Within GFN1-xTB (tight binding), C4Si3V (P3m1) is found to have a DOS near E_F (about ±0.4 eV) of 0.558 states/eV per atom.